When a H dopant on an O site in hafnium zirconate in P2<sub>1</sub>, #4 (ordered alloy, lattice site 2a, coordination shell Zr ×2, Hf ×1, O ×1 at avg. 2.21 Å) is calculated with DD-RSH-CAM, the H–Zr nearest-neighbour bond length for charge +1 is 2.13 Å, the off-centre displacement of the H atom at charge +1 is 0.04 Å, the H–Zr nearest-neighbour bond length for charge 0 is 2.07 Å, the off-centre displacement of the H atom at charge 0 is 0.14 Å, the H–Zr nearest-neighbour bond length for charge -1 is 2.03 Å and the off-centre displacement of the H atom at charge -1 is 0.49 Å.